Simulation summary

Compound & Space group & System & Theory & Remark & Result \\
\hline
β-PbO & Pbcm & sheet, 1 layer & PBE+D3 & - & hole conductivity effective mass (directional harmonic mean) 1.340 m_0 \\
Al3Ga3As2P4 & Cm & - & GGA-PBEsol & - & hole conductivity effective mass (directional harmonic mean) 0.218 m_0; ΔH_mix relative to AlGaAs2 (Cm) and AlGaP2 (Cm) 1.783 meV atom⁻¹ \\
Mg3Zn2HgO6 & C2 & - & GGA-PBEsol & - & hole conductivity effective mass (directional harmonic mean) 0.619 m_0; Hill-averaged shear modulus GH 35.04 GPa; VRH-averaged elastic modulus E 95.92 GPa; highest Γ-point phonon frequency of the simulation cell 541.6 cm-1; ΔH_mix relative to MgZnO2 (P-4m2) and MgHgO2 (P-4m2) 0.513 meV atom⁻¹ \\
Li4Al3GaC4 & P-43m & - & GGA-PBEsol & - & hole conductivity effective mass (directional harmonic mean) 0.489 m_0; Hill-averaged shear modulus GH 134.9 GPa; VRH-averaged elastic modulus E 302.1 GPa; highest Γ-point phonon frequency of the simulation cell 668.1 cm-1; ΔH_mix relative to LiGaC (F-43m) and LiAlC (F-43m) 0.973 meV atom⁻¹; Poisson's ratio (Hill) 0.120 \\
AgMg2GaS4 & Pmn21 & - & r2SCAN meta-GGA & doubtful & hole conductivity effective mass (directional harmonic mean) 1.727 m_0 \\
CaPbTi2O6 & Pmm2 & - & GGA-PBEsol & doubtful & hole conductivity effective mass (directional harmonic mean) 1.385 m_0 \\
BN & P-6m2 & sheet, 2 layers & r2SCAN meta-GGA & - & hole conductivity effective mass (directional harmonic mean) 1.434 m_0 \\
Bi2Sb2Se3TeS2 & Pm & - & r2SCAN+D3(BJ) & doubtful: the gap is so narrow that the bands may be inverted & hole conductivity effective mass (directional harmonic mean) 0.193 m_0 \\